Simulation summary

- HgZnS2 in Cm, #8: r²SCAN+SOC calculated minimum direct energy gap 0.889 eV
- HfPtPdCu in I-4m2: DFT (PBEsol) (remark: without LO-TO splitting) maximum zone-center phonon frequency (no LO-TO splitting) 187 cm⁻¹
- YNi4In in F-43m, #216, Co_{Ni}, 1 in 16: r2SCAN meta-GGA density of states N(E) averaged over approximately EF ± 0.4 eV 0.761 states/eV per atom, spin polarisation near the Fermi level -9.46 %, maximum site-projected spin moment 1.660 μB
- Rb5H3Cl2 in C2/m: PET-OMAD-S+D3(BJ) (machine-learned potential) compression modulus 16 GPa
- Mg5Pd4In4 in P-1, #2: HSE06 hybrid DFT density of states N(E) averaged over approximately EF ± 0.4 eV 0.222 states/eV per atom
- TlHSnF6 in P1, #1, Va_{Tl}[0], 36-atom cell: DFT (PBEsol) net μ_spin per cell 1 μB, maximum site-projected spin moment 0.290 μB
- Y4Cu4O4SeS3 in I4mm, #107: r2SCAN meta-GGA CBM effective mass 0.35 m0
- laurionite-type BaHOI, Ca_{Ba}, 1 in 8: DFT (PBEsol) substitution energy E_sub 0.3 eV
- La3Y2ScTe6 in C2/m, #12: r2SCAN meta-GGA density of states N(E) averaged over approximately EF ± 0.4 eV 0.665 states/eV per atom
- TiTaNiAu in P4mm, #99, Cu_{Ni}, 1 in 8: DFT (PBEsol) density of states N(E) averaged over approximately EF ± 0.4 eV 0.539 states/eV per atom
- Ba5Zn6 in P-6m2, #187: DFT (PBEsol) V/N 29 Å^3/atom
- TaPtTe5 in Cmcm, #63, H_{i}[0], 42-atom cell, from the pure elements: rVV10 formation energy 0.8 eV
- K2IrBr6 (001) in C2/m, #12, 17.8 Å film: DFT (PBEsol) surface energy γ 0.1 J/m²
- La9In3O2 in P-3m1, #164, Va_{La}[0] (13-fold site), 28-atom cell, from the pure elements: HSE06 hybrid DFT (remark: doubtful: it includes the strain energy of another functional's geometry) formation energy 1.3 eV
- PbSnS2 in P2_1/c, #14, Al_{Pb}, 1 in 8: rVV10 calculated largest energy gap near the Fermi level 0.685 eV, calculated E_gap (HOMO-LUMO) 0.000 eV [experiment: undoped PbSnS2 (Pnma): optical gap 1.05 eV]
- TiVN2 in P4/mmm: GFN1-xTB (tight binding) modulus of rigidity (Hill average) 76.66 GPa, Hill-averaged Young's modulus 204.8 GPa, energy of mixing ΔE_mix (reference states: TiN and VN, both in space group Fm-3m) -200.1 meV per atom, Hill-averaged Poisson ratio 0.336, aggregate compressional wave velocity VP 6.989 km/s, isotropic aggregate VS 3.476 km/s
- Y2AgGe2 in P4/mbm, #127, Si_{Ge}, 1 in 12: HISS density of states N(E) averaged over approximately EF ± 0.4 eV 0.325 states/eV per atom
- Sc3PdPt2Sn3 in P-62m, #189: DFT (PBEsol) formation energy -1.0 eV/atom
- SrCaN4 in C2, #5, Ba_{Ca}, 11.1% Ba: r²SCAN+SOC density of states N(E) averaged over approximately EF ± 0.4 eV 0.458 states/eV per atom
- CaLaNiCu (010) in Amm2, #38, 5.9 Å film: HSEsol work function 3.3 eV
- Ga2TeSe in C2/m, #12, two-dimensional structure, 3 layers: r²SCAN+D3(BJ) ionisation energy 5.2 eV
- Nb7Mo in P4/mmm, #123, Va_{Nb}[0] (site 3 of 4), 32-atom cell, Nb-rich: r2SCAN meta-GGA formation energy 2.9 eV
- YB6 in Pm-3m, #221, C_{B}, 1 in 24: r2SCAN meta-GGA density of states N(E) averaged over approximately EF ± 0.4 eV 0.123 states/eV per atom
- IrIn (100) in C2/m, #12, 17.4 Å film: HSE06 hybrid DFT (remark: doubtful: it includes the strain energy of another functional's geometry) surface energy γ 2.0 J/m²
- CaRhN in P42/mmc, neutral Rh vacancy, 24-atom cell: r²SCAN+SOC density of states N(E) averaged over approximately EF ± 0.4 eV 0.478 states/eV per atom
- PuGa6 in P4/nbm, #125, Hf_{Pu}, 1 in 4: DFT-LDA (remark: not the ground state) density of states N(E) averaged over approximately EF ± 0.4 eV 0.926 states/eV per atom, spin polarisation near the Fermi level 71.86 %, net μ_spin per cell 16.22 μB, maximum site-projected spin moment 4.949 μB
- PtAu4Ag in Cmmm, #65, Va_{Ag}[0], 36-atom cell: HSE06 hybrid DFT density of states N(E) averaged over approximately EF ± 0.4 eV 0.245 states/eV per atom
- AuCu in P-3m1, Co substituting for Cu, 1 in 18: DFT-LDA (remark: doubtful: it includes the strain energy of another functional's geometry) substitution energy E_sub 0.9 eV
- In2AlSb3 (010) in Imm2, #44, 13.6 Å film: r2SCAN meta-GGA calculated band-gap energy 1.1 eV
- MgZr3Ir2NiGa2 in Amm2, #38: r2SCAN meta-GGA crystal density 9.502 g/cm^3, average nearest-neighbor distance 2.617 Å, Ga–neighbour distance averaged over the 2 closest atoms 2.441 Å
- MgHf2In3 (100) in Cmmm, #65, 4.2 Å film: BEEF-vdW (remark: doubtful: it includes the strain energy of another functional's geometry) surface energy γ 1.4 J/m²
- AsNF2 in Cmc2_1, #36: PBEsol+D3(BJ) modulus of rigidity (Hill average) 16.27 GPa, Hill-averaged Young's modulus 40.85 GPa, Hill-averaged Poisson ratio 0.255